DFT results

crystal	system	method	remark	QCC C_Q for In-115 [MHz]
amorphous InGaZnO4	In atom (bonded to 5 O at 2.07 to 2.37 Å), defect-free quenched configuration #3	LAK on r²SCAN geometries	such values missed their lab check, which had only other elements; a learned potential made the glass	156